DFT results

With AM05, we obtain for SrAg6As2 in P4/mmm (at 12 GPa) a density of states within about 0.2 eV of the Fermi energy of 0.335 states/eV per atom.